- Mn2CrSbS6 in P-1: r²SCAN+rVV10 magnetic moment 0.00 μB per atom
- PtN2O7 in P-1: HSE06+D3 magnetic moment 0.00 μB per atom
- cobalt trifluoride (CoF3) in C2/c: r²SCAN+U magnetic moment 0.00 μB per atom
- Fe3V2O8 in Cmce: r²SCAN+U (remark: the magnetic order is undecided) magnetic moment 0.92 μB per atom